Computed values

HfTiPd [P4/nmm], same cell size and shape as HfTiCu
functional: optB88-vdW
density of states within about 0.2 eV of the Fermi energy: 0.857 states/eV per atom

Ba3HfSn2O9 [P-3m1]
functional: PBEsol
compression modulus: 160 GPa